Q: What does SCAN+rVV10 give for Mo2WSe2Te4 (P3m1) ((0001) in-plane biaxial strain of +2%)?
A: The avg. in-plane stress (+ = tension) is 3.274 GPa.